First-principles data

the reaction MoO2Cl2* → MoO2Cl* + Cl* on Mo(321) precovered with 10.8 O per nm², 1.11 nm² cell
functional: harmonic transition-state theory on r²SCAN+rVV10//rev-vdW-DF2
remark: the same calculation in rev-vdW-DF2 missed its lab check on clean surfaces' barriers; the layer rearranges into a higher form than its reference, and a lower one may exist; may be too fast, as any rise to the separated fragments isn't counted; further bonds break past the saddle
log10 of the reaction probability per collision from the gas (300 °C, if the layer doesn't block it): 0.0